DFT results

At the HSE06 level, HfAuIn (110) [I4/mmm, #139] (7.2 Å film) shows a N(E) within ~0.2 eV of E<sub>F</sub> of 0.375 states/eV per atom.